Computed values

With DFT-r2SCAN, we obtain for Ti2ZnGa3 (Cmmm) a volume of 15.2 Å³ per atom.

Calculations on ordered Ac2Si0.5Ge0.5I2 (P2/m) (biaxial ε_∥ = -1.2%, (001) plane) with rev-vdW-DF2 yield a longest distance from Ac to its first shell of neighbours of 3.406 Å and a strain normal to the (001) plane of 0.996 %.

Calculations on NiSc2Mg (P4/mmm) with MACE-MPA-0 (machine-learned potential) yield a formation energy of -0.28 eV per atom.

With PET-MAD-S 1.6 (machine-learned potential), we obtain for AgIn6Sn (P4/mmm) (remark: doubtful: it relaxed to a cell whose proportions differ from the given one's by over 8%) a shear modulus (Hill average) of 4.21 GPa, a Young's modulus (Hill average) of 12.27 GPa, an elastic constant C11 of 61.09 GPa, an elastic constant C12 of 37.61 GPa, an elastic constant C13 of 44.67 GPa and an elastic constant C33 of 48.23 GPa.

With DFT-r2SCAN, we obtain for VMnCsF6 (P-31m) (remark: doubtful) a density of states within about 0.4 eV of the Fermi level of 0.434 states/eV per atom and an energy relative to the P312 order of 39.63 meV/atom.

Calculations on orthorhombic beryllium silicon nitride (biaxial ε_∥ = -0.5%, (010) plane) with DFT-PBEsol yield a hole mass (harmonic mean over directions) of 0.778 m_e, an energy relative to the unstrained cell of 0.762 meV/atom and a mean in-plane stress, positive in tension of -2.746 GPa.

With HSEsol, we obtain for ScHSSe (Cmc2_1) (biaxial ε_∥ = +3%, (010) plane) an onset of strong absorption (10 per μm) of 3.065 eV, a reflectance at 589 nm of 18.43 %, a refractive index at 589 nm of 2.504, an extinction coefficient at 589 nm of 0.000, a refractive index at 193 nm of 1.661 and an extinction coefficient at 193 nm of 1.365.

Calculations on Zn4PbS3Te2 (I4/mmm) (in the PbCd4S3Te2 lattice) with WC yield a calculated band gap of 0.00 eV.

With PET-MAD-S 1.6 (machine-learned potential), we obtain for Ni3Mn3Fe (R3m) a volume of 10.3 Å³ per atom.

Calculations on AuPtMo (Cmmm) (in the MoPdPt lattice) with DFT-PBEsol yield an elastic Debye temperature of 342.3 K.

Calculations on ordered Ba0.5Sr0.5ZrO3 (R3m) (external pressure of 10 GPa) with DFT-r2SCAN yield a calculated smallest direct gap of 3.950 eV.

With rVV10, we obtain for Si6H16O4P2 (P-1) an electron effective mass of 0.66 electron masses.